- amorphous Ga-Zn oxide (Ga:Zn = 2:1), Ga atom (bonded to 4 O at 1.83 to 1.87 Å) (the highest in coupling of 3 such), defect-free, quenched sample 4: r2SCAN with semicore states (remark: such values missed their lab check; a learned potential made the glass) quadrupole coupling C_Q of ⁷¹Ga 15.9 MHz
- non-crystalline In-Ga oxide of metal composition In:Ga = 1:5, Ga atom (bonded to 4 O; 3.30 Å from the defect) at interstitial H (charge +1; as a hydroxyl; nearest metals Ga at 2.4 Å, Ga at 2.6 Å, Ga at 2.9 Å, Ga at 2.9 Å and In at 3.1 Å): LAK on r2SCAN geometries (remark: such values missed their lab check; a learned potential made the glass; includes a lasting rearrangement of the glass) quadrupole coupling C_Q of ⁷¹Ga 33.2 MHz
- amorphous multicomponent oxide with In, Ga and Zn cations in a mole ratio of 1:4:1, Ga atom (bonded to 5 O at 1.84 to 2.07 Å), pristine, quenched model 3: LAK on r2SCAN geometries (remark: such values missed their lab check; a learned potential made the glass; the sign means little, as η is near 1) quadrupole coupling C_Q of ⁷¹Ga -9.8 MHz
- non-crystalline Ga-Zn oxide of metal composition Ga:Zn = 5:1, Ga atom (bonded to 4 O at 1.79 to 1.89 Å) (the lower in coupling of 2 such), pristine, quenched model 6: r2SCAN with semicore states (remark: such values missed their lab check; a learned potential made the glass) quadrupole coupling C_Q of ⁷¹Ga -23.6 MHz